Simulation summary

crystal	space group	method	real relative permittivity (n² − k²) at 633 nm	imaginary dielectric function ε_2(633 nm)
OZr₂	P3̄1m, no. 162	r2SCAN	6.6	19
AgNbTe₂	Cm, no. 8	r2SCAN+rVV10	11	11
Cr₃GaNb₂	R3̄m, no. 166	r2SCAN	2.3	32
LaMg₂RuSr	P4/mmm, no. 123	r2SCAN	0.51	8.0
La2Pt4CuAl3	P-4m2	r2SCAN	-6.0	15
Nb2OsB2	P4/mnc	r2SCAN	5.6	25
BaIn₂RhZn	P4/mmm, no. 123	r2SCAN	8.2	17
Ga₂Ir₅La₂	R3̄m, no. 166	r2SCAN	-5.1	23
AlFeV₆	Pm3̄, no. 200	r2SCAN	-9.3	31
P₅Zr₆	C2/m, no. 12	r2SCAN	-5.0	19
ε-diiron nitride	-	r2SCAN	1.5	18
AlIrZn₂	I4/mmm, no. 139	r2SCAN	7.8	13
AlCa₂Ge₃Ir₄	P4̄m2, no. 115	r2SCAN	-2.4	17
AgIn₆Sn₂	C2/m, no. 12	r2SCAN	-31	24
Pt₂SrYZn₂	P3̄m1, no. 164	r2SCAN	-7.8	17
Y4Pd15Sb	P4/mmm	r2SCAN	8.8	18
Mg₈PdSi₂	C2/m, no. 12	r2SCAN	-0.68	29
Ge₂Rh₃Y	P6₃/mmc, no. 194	r2SCAN	3.1	16
Y4CN	Imma	r2SCAN	3.8	11
Ca2Pd5Au4	Fmmm	r2SCAN	-3.5	16
Lu2Sc3S6	C2/m	r2SCAN	-0.26	2.1
ZnInGa3	I4mm	r2SCAN	-43	41
AuRuY₂	Fm3̄m, no. 225	r2SCAN	-3.2	12
La₂Sc₃	R3̄m, no. 166	r2SCAN	-9.6	22